Calculated properties

| formula | system | theory | remark | result |
|---|---|---|---|---|
| amorphous InGaZnO_x (In/Ga/Zn molar ratio 2/3/1) | O atom (neighbours Ga at 1.84 Å (which has 5 O), Ga at 1.86 Å (5 O), Zn at 1.94 Å (5 O)), undefected host, quenched structure no. 1, broadening width 1 eV, energies corrected to reproduce the experimental peak in ZnO | LAK with a full core hole on r²SCAN geometries | such values missed their lab check; a learned potential made the glass | O K-edge XANES onset energy at σ = 0.25 Mb 532.43 eV; O K-edge XAS centroid (528–548 eV) 538.96 eV; 1st peak energy in O K-XANES (of 4 peaks) 534.7 eV; O K-edge NEXAFS peak energy (2nd peak out of 4) 536.7 eV; position of the 3rd of 4 oxygen K-edge X-ray absorption peaks 540.8 eV; location of the 4th of 4 maxima in the O K-edge absorption cross-section 543.8 eV |
| In-Ga-O in the amorphous phase (In:Ga at. ratio 1:2) | O atom (neighbours Ga at 1.82 Å (which has 4 O), Ga at 1.84 Å (4 O), In at 2.52 Å (6 O)), undefected host, quenched structure no. 7, broadening width 1 eV, energies corrected to reproduce the experimental peak in ZnO | r²SCAN with a full core hole | such values missed their lab check; a learned potential made the glass | O K-edge XANES onset energy at σ = 0.25 Mb 532.12 eV; O K-edge XAS centroid (528–548 eV) 538.15 eV; 1st peak energy in O K-XANES (of 2 peaks) 533.7 eV; O K-edge NEXAFS peak energy (2nd peak out of 2) 536.7 eV |
| Ga-Zn-O in the amorphous phase (Ga:Zn at. ratio 5:1) | O atom (neighbours Ga at 1.84 Å (which has 4 O), Ga at 1.87 Å (4 O), Ga at 1.93 Å (5 O)), undefected host, quenched structure no. 2, broadening width 1 eV, energies corrected to reproduce the experimental peak in ZnO | LAK with a full core hole on r²SCAN geometries | such values missed their lab check; a learned potential made the glass | O K-edge XANES onset energy at σ = 0.25 Mb 532.73 eV; O K-edge XAS centroid (528–548 eV) 539.07 eV; 1st peak energy in O K-XANES (of 3 peaks) 535.2 eV; O K-edge NEXAFS peak energy (2nd peak out of 3) 540.8 eV; position of the 3rd of 3 oxygen K-edge X-ray absorption peaks 544.3 eV |
| amorphous InGaZnO_x (In/Ga/Zn molar ratio 3/1/2) | O atom (of those within 4 Å) whose 1s level changes most at an O vacancy (charge +2) | LAK with a full core hole on r²SCAN geometries | such values missed their lab check; a learned potential made the glass; some sites aren't minima in HSE06; some sites include a lasting rearrangement of the glass | mean O K-edge absorption onset over the 3 sites bonded to 3 In (cross-section threshold 0.25 Mb, 1 eV broadening, calibrated to the measured ZnO peak) 530.63 eV; site-averaged O K-edge XANES onset energy (3 sites with 1 In, 1 Ga, and 1 Zn nearest neighbors, 0.25 Mb cross-section criterion, 1 eV broadening, energy scale aligned with the measured ZnO peak) 531.75 eV; E_centroid (O K-edge XAS, 528–548 eV, 1 eV broadening, calibrated to expt. ZnO peak, avg. of 29 sites) 538.35 eV; normalized first moment of the O K-edge XAS over 528–548 eV (1 eV broadening, energy axis aligned to the experimental ZnO peak, lowest of 29 sites) 537.77 eV; centre of gravity of the oxygen K-edge X-ray absorption from 528 to 548 eV, with 1 eV broadening and the energy scale set by the measured ZnO peak, largest of 29 site values 538.91 eV; 1σ spread of the O K-edge absorption centroid over 29 sites 0.25 eV |